{"formula": "Al2InGaTeSe3", "sg": "Pm", "xc": "r2SCAN+D3(BJ)", "remark": "doubtful: it includes the strain energy of another functional's geometry", "energy of mixing from In3GaTeSe3 and Al3GaTeSe3 in the R3m structure [meV/atom]": -13.62}
{"formula": "ordered Al₀.₆₂₅In₀.₁₂₅Ga₀.₂₅Te₀.₂₅Se₀.₇₅", "sg": "Pm", "xc": "SCAN+rVV10", "remark": "doubtful: it includes the strain energy of another functional's geometry", "energy of mixing from In3GaTeSe3 and Al3GaTeSe3 in the R3m structure [meV/atom]": -3.350}